Calculated properties

Crystal	System	Functional	Distance from the Si solute to the nearest N atom [Å]	Bader charge of solute Si [e]	Voronoi volume of the Si solute [Å^3]
Si substituting for Ta at the (10-12) twin boundary in WC-type TaN	most stable site, one solute atom per 0.69 nm²	r²SCAN	1.89	0.74	13.7